DFT results

When PbSb2O6 (space group P-31m) is calculated with evGW0 from r²SCAN, the least direct gap by evGW0 is 4.67 eV. We ran evGW0 from r²SCAN on AlLiTe2 (space group I-42d, no. 122) and found that its least direct gap by evGW0 is 3.93 eV.